Computed values

Within PBE0, rhodium triantimonide (Im-3, cubic) is found to have an elastic constant C33 of 213 GPa, an elastic constant C44 of 60.1 GPa and an elastic constant C66 of 60.1 GPa.